Simulation summary

1. MnCo₇ in Fm-3m, +2% biaxial strain parallel to (001): LDA net moment 1.00 μB per atom
2. VNbO₄ in Cmmm: LAK net moment 0.33 μB per atom
3. Hf₃FeIr₂ in P4/mmm, biaxially strained by +2.4% in the (001) plane, cell otherwise fixed: SOGGA (remark: doubtful) net moment 0.10 μB per atom
4. NiNb2O6 in P-421m: HSE06 net moment 0.22 μB per atom